DFT results

Q: What does r2SCAN+rVV10 give for the (010) surface of ZrP2 in Pnma (3.5 Å film)?
A: The density of electronic states g(E) within roughly 0.2 eV on either side of the Fermi level is 0.331 states/eV per atom.

Task: estimate the r²SCAN result for a neutral vacancy on the Se sublattice (site 1 of 4) in Hf1 Se4 Zr1 in P-3m1 (36-atom supercell).
Answer: calculated max. energy gap near EF 0.316 eV and calculated energy gap between occupied and unoccupied states 0.000 eV

Q: What does HSE06@PBE give for La1 Nb2 O8 Y1 in C2?
A: The calculated max. energy gap near EF is 5.715 eV and the calculated energy gap between occupied and unoccupied states is 5.715 eV.

Task: estimate the PBE result for a (100) film of Ga2 O3 (approx. thickness 12 Å, In instead of the outermost Ga).
Answer: calculated minimum direct band gap 2.200 eV

Task: estimate the PBEsol result for a (100)-oriented Cl4 H2 Mg3 surface in I4/mmm (film thickness 7.3 Å).
Answer: calculated band gap 4.39 eV

Task: estimate the PET-OMat-S (machine-learned potential) result for a neutral vacancy on the Al sublattice (next to 3 As and 1 P) in Al3 As2 P1 in P3m1 (24-atom cell, chemical potentials of the pure elements).
Answer: energy of formation 4.05 eV

Q: What does SevenNet-l3i5 (machine-learned potential) give for B4 Mn4 Ti1 V3 in Amm2 (remark: doubtful: the cell and its end members may not have kept one structure)?
A: The ΔE_mix vs. Fmmm VMnB and Fmmm TiMnB is -39.80 meV atom⁻¹.

Task: estimate the PBE result for a (100)-oriented As3 Ga5 Sb2 surface in C2 (film thickness 18.8 Å).
Answer: ionization potential (IP) 4.32 eV

Q: What does r²SCAN give for a neutral vacancy on the Ru sublattice in Ba1 P2 Ru2 in I4/mmm (25-atom supercell)?
A: The density of electronic states g(E) within roughly 0.4 eV on either side of the Fermi level is 0.394 states/eV per atom.

Q: What does PBE give for P substituting for Se (site 3 of 3) in Hf4Se3Te5 in P3m1 (11.1% P)?
A: The density of electronic states g(E) within roughly 0.4 eV on either side of the Fermi level is 0.241 states/eV per atom.

Q: What does PET-OMat-S (machine-learned potential) give for neutral Ga on the In site in As3 Ga2 In2 P1 in Fmm2 (biaxially strained by -1% in the (010) plane (tetragonal {100}), cell of 32 atoms, relative to the elemental phases)?
A: The energy of formation is -0.37 eV.

Task: estimate the PBEsol result for a (11-20)-oriented Hf1 N1 surface in P6_3mc (film thickness 3.5 Å).
Answer: nearest-neighbor distance averaged over all atoms 2.102 Å, film thickness (nucleus to nucleus) 1.001 Å and smallest interatomic separation 2.102 Å

Task: estimate the PBE result for a Sn dopant on an Al site (10-fold site) in Al4 Cu1 Ru1 in R-3m (site fraction 1/16) (remark: doubtful: it includes the strain energy of another functional's geometry).
Answer: substitution energy 0.81 eV

Task: estimate the rev-vdW-DF2 result for 1T-CrTe2.
Answer: atomic volume 25.2 Å3/atom

Q: What does PBEsol give for C1 Fe2 Ni1 in Cc?
A: The ΔHf is 0.04 eV/atom.

Task: estimate the PBE result for a (110)-oriented Cr1 Hf1 N3 Zr1 surface in I4mm (film thickness 6.7 Å).
Answer: work function 2.64 eV